Calculated properties

Formula; Space group; System; Method; Result; experiment
Be₂Si₂SbAs₃; C2; -; r2SCAN meta-GGA; cell volume per atom 20.3 Å³ per atom; -
LiVO₄H₂; C2/c; -; r²SCAN+rVV10; net spin moment 0.00 μB/atom; -
ZnTeO4; Pbcn; -; r²SCAN+rVV10; "mass density 6.42 g cm⁻³; E_hull (compound itself excluded from the hull) -30 meV atom⁻¹; energy of cohesion 3.91 eV/atom"; -
PaLi₃Se₄; P2/c; As substitutional on Se; the study of a defect (r²SCAN, against HSE06's band edges); formation energy of the defect with the Fermi level at mid-gap, under growth conditions that favour it 1.10 eV; -
Tl₂NaSbTe₃; P2₁3; -; r²SCAN+rVV10; bulk modulus K 19 GPa; -
ordered Ta₁.₅Nb₀.₅S₃; P6₃22; -; r²SCAN+rVV10; calculated bandgap energy 0.17 eV; -
Ru₈B₃; P6₃/mmc; -; r2SCAN meta-GGA; cell volume per atom 11.9 Å³ per atom; -
Ni12Pd4B; Cmcm; -; r2SCAN meta-GGA; "mass density 9.74 g cm⁻³; E_hull (compound itself excluded from the hull) 74 meV atom⁻¹; energy of cohesion 4.61 eV/atom; total density of states (TDOS) at EF 0.69 per eV per atom"; -
Zn₂CuHoO₄; P3̄m1; (101̄3) surface plane; r2SCAN meta-GGA; surface energy σ 1.16 J/m2; -
Os₂Sc₅O₁₂; C2/m; -; r2SCAN meta-GGA; E_f -2.87 eV/atom; -
Sc2GeTe; Cmcm; -; r2SCAN meta-GGA; "G-modulus 39 GPa; modulus of elasticity in tension 98 GPa"; -
monoclinic Cu₂SiS₃; Cc; -; r2SCAN meta-GGA; "mass density 3.99 g cm⁻³; E_hull (compound itself excluded from the hull) 22 meV atom⁻¹; energy of cohesion 4.08 eV/atom"; density = 3.63 g/cm³ (low-temperature)